GGA-PBEsol gives BaAl2Se2Te2 [Cccm] an arithmetic mean of the Voigt and Reuss shear moduli of 13.87 GPa, an E_Hill of 35.37 GPa, a ν_VRH of 0.275, a polycrystalline longitudinal elastic wave velocity v_l of 3.127 km s⁻¹, a speed of sound (shear waves, polycrystal) of 1.742 km s⁻¹ and a Debye temperature from elastic constants of 183.1 K.